Simulation summary

Calculations on tetragonal HfZrSiGeO₈ (I-4) with PBEsol (remark: doubtful: it includes the strain energy of another functional's geometry) yield an E_mix (ref. HfZrGe₂O₈ and HfZrSi₂O₈, both I-4) of 4.925 meV per atom.